Simulation summary

compound  case  functional  remark  segregation energy from its most stable form, off the lattice sites beside an empty Si site, in bulk NiSi2 (negative if bound) [eV]
Ta_Si substitutional defect at the Σ5 (310)[001] symmetric tilt GB in NiSi2 (fluorite)  substituting for Si 1.2 Å from the boundary plane, one solute atom per 0.92 nm²  r2SCAN  not checked against measurements  -0.33